{"formula": "In2PBi", "sg": "R3m", "case": "-2.4% strain applied along the [11-20] axis", "xc": "GGA-PBEsol", "volume [Å³/atom]": 31}
{"formula": "GeZr2SnO8", "sg": "Amm2", "xc": "GGA-PBEsol", "remark": "doubtful", "hole mass (harmonic mean over directions) [m_e]": 2.028}
{"formula": "GeSi3", "sg": "Cm", "xc": "GGA-PBE", "shortest distance from Ge to its first shell of neighbours [Å]": 2.390, "longest distance from Ge to its first shell of neighbours [Å]": 2.489}
{"formula": "InS", "sg": "P63mc", "xc": "r²SCAN", "remark": "doubtful", "density of states within about 0.2 eV of the Fermi level [states/eV per atom]": 0.363}
{"formula": "Na2MnV3O8", "sg": "R3", "xc": "LAK", "remark": "not the ground state", "largest spin moment on one atom [μB]": 4.369}
{"formula": "InGaSe2", "sg": "P-6m2", "xc": "SevenNet-0+D3(BJ) (machine-learned potential)", "elastic constant C44 [GPa]": 8.10}
{"formula": "Al2O2Se", "sg": "I4/mmm", "xc": "SevenNet-0 (machine-learned potential)", "remark": "without LO-TO splitting", "highest zone-center phonon frequency [cm-1]": 713}
{"formula": "Co3Pd", "sg": "Imm2", "case": "uniaxial [100] strain of -3%, laterally clamped", "xc": "GGA-PBEsol", "mean distance to the nearest neighbour [Å]": 2.467, "shortest distance from Pd to its first shell of neighbours [Å]": 2.491, "longest distance from Pd to its first shell of neighbours [Å]": 2.547}
{"formula": "ZrMo2Cr", "sg": "P2/m", "xc": "GGA-PBE", "density of states within about 0.2 eV of the Fermi level [states/eV per atom]": 0.859, "mean Fermi velocity [10⁵ m/s]": 4.465, "shear modulus (Hill average) [GPa]": 62.40, "Young's modulus (Hill average) [GPa]": 169.0, "Poisson's ratio (Hill average)": 0.354, "longitudinal speed of sound in a polycrystal [km/s]": 5.671}
{"formula": "Ca3In2", "sg": "P4/mbm", "xc": "AM05", "lowest optical phonon at the zone centre (negative if imaginary) [cm⁻¹]": 60.88}
{"formula": "SnGe", "sg": "R3m", "case": "ε_biax = +0.8% in the (0001) plane", "xc": "PBE+D3", "density of states within about 0.2 eV of the Fermi level [states/eV per atom]": 0.113, "energy relative to the unstrained cell [meV/atom]": 1.033, "mean in-plane stress, positive in tension [GPa]": 0.699}
{"formula": "Cd2Zr2P3Cl3", "sg": "C2/m", "xc": "HSE", "calculated smallest direct gap [eV]": 1.502}
{"formula": "Ni3Al", "sg": "Fm-3m", "xc": "WC", "remark": "doubtful", "density of states within about 0.2 eV of the Fermi level [states/eV per atom]": 0.744}
{"formula": "Cd4TeS3", "sg": "P-43m", "xc": "GGA-PBEsol", "volume [Å³/atom]": 27}
{"formula": "Ba2AgAuBi2", "sg": "P-6m2", "case": "uniaxial [0001] strain of -3%, laterally clamped", "xc": "PET-OMat-S (machine-learned potential)", "energy relative to the unstrained cell [meV/atom]": 3.362, "uniaxial stress, positive in tension [GPa]": -1.005}
{"formula": "SrPbHf2O6", "sg": "Pmm2", "xc": "PBE+U", "volume [Å³/atom]": 14}